Simulation summary

crystal  system  functional  energy of the highest occupied state referenced to the atom-side vacuum level [eV]  bottom empty electronic level, measured from the vacuum level on the side where the atom sits [eV]
one Zr atom on free-standing monolayer 1T-PtSe2 with two Se vacancies, one in each face and as close as they can be  where it lands, in a periodic sheet of 46 atoms  HSE06+rVV10 on r2SCAN+rVV10 geometries  -5.56  -4.17
Sr/GaSe monolayer with one upper-face Se monovacancy (one Sr atom, no substrate)  relaxed adsorption geometry, approach from above, periodic sheet of 63 atoms  r2SCAN+rVV10  -4.33  -2.87